* elementary step *BH → *B + *H on Ru(10-15): RPBE//rev-vdW-DF2 (remark: not checked against measurements) surface reaction energy ΔE, each adsorbate in its own cell -0.26 eV
* bare Cu(111), reaction MoCp2H2 → MoH2(C5H5)* + C5H5* (MoCp2H2 = bis(cyclopentadienyl)dihydridomolybdenum), 0.88 nm² cell: r2SCAN+rVV10 (remark: not checked against measurements) ΔE_rxn (separated reactants → adsorbed products, surface annealed) -1.28 eV
* elementary step *CH3CH2CH → *CH3CH2C + *H on the Ni/Si-terminated (010) facet of NiSi in the cell setting with b < a < c: rev-vdW-DF2 (remark: not checked against measurements) surface reaction energy ΔE, each adsorbate in its own cell 0.23 eV
* a-SiO2 with a surface OH coverage of 4.1 per nm², reaction C2F3O2* + H* → CF3COOH at a full inhibitor layer of CF3COOH (bound by CF3COOH + OH* → C2O2F3* + H2O; 3.4 per nm²), surface cell area 1.45 nm²: r2SCAN+rVV10 (remark: this method missed its lab check on layers' densities and losses; one patch of a glass that a learned potential made; the adsorbed product is no minimum; the slab has a lower form) ΔE_rxn to the adsorbed products 0.73 eV, byproduct desorption energy, E_des 0.74 eV
* scission of surface-bound MoO(CH3)Cl2 into surface-bound MoOCl2 and CH3 on Mo(110): RPBE//rev-vdW-DF2 (remark: this method puts whole depositions too far uphill; a bond is so stretched that an adsorbate may be little more than its pieces) surface reaction energy ΔE, each adsorbate in its own cell -0.31 eV
* reaction Al(C2H5)2(Cp)* → Al(C2H5)(Cp)* + C2H5* on Al/Co-terminated CoAl(110): optB88-vdW//rev-vdW-DF2 (remark: this method puts whole depositions too far uphill) surface reaction energy ΔE, each adsorbate in its own cell -0.26 eV
* C2H5* → C2H4* + H* on Rh(211): rev-vdW-DF2 (remark: not checked against measurements) surface reaction energy ΔE, each adsorbate in its own cell -0.42 eV
* Br atom transfer from adsorbed AlBr2I to the Al-terminated Al3Ti(110) surface, leaving AlBrI*: optB88-vdW//rev-vdW-DF2 (remark: this method puts whole depositions too far uphill) surface reaction energy ΔE, each adsorbate in its own cell 0.07 eV
* SiHF2* → SiHF* + F* on W(110): RPBE//rev-vdW-DF2 (remark: not checked against measurements) surface reaction energy ΔE, each adsorbate in its own cell -0.04 eV
* hydroxylated monoclinic HfO2(001) surface with a bridging OH density of 7.6 nm⁻², reaction O-H* + O-Hf(NMe2)3* → (O)2Hf(NMe2)2* + HNMe2 (later ligand exchange; following O-H* + Hf(NMe2)4 → O-Hf(NMe2)3* + HNMe2; the grafted Hf is bonded to two O and one OH of the surface), 1.06 nm² supercell: HSE06-D3(BJ)//r2SCAN+rVV10 (remark: not checked against measurements) overall reaction energy, products separated 0.52 eV, reaction energy ΔE before by-product desorption, products adsorbed -0.74 eV, E_des (product) 1.25 eV
* the reaction Si3H8* + F* → SiH3SiH2SiH2* + HF* on Si-terminated C49-TiSi2(021) (axes a < c < b): r2SCAN+rVV10//rev-vdW-DF2 (remark: not checked against measurements; an adsorbate has partly split) surface reaction energy ΔE, each adsorbate in its own cell 0.89 eV
* Si52N56H16 supercell representing Si-rich amorphous SiN:H with 13 at% H, reaction Si-N + H2O → Si-OH + H-N of one molecule with one Si-N bond, at one 1.75 Å bond picked for a low transition state, with the attacked Si bonded to 3 N and 1 Si, and the leaving N to 1 H and 2 Si at angles of 109° and 123° to the bond: PBE0-D3(BJ) on r2SCAN+rVV10 geometries (remark: the same calculation in r2SCAN+rVV10 missed its lab check on reaction energies; the glass is a bond-switching model; the attacked bond doesn't fully break) ΔEr with respect to the isolated gas molecule and the empty glass host (exothermic if < 0) -1.08 eV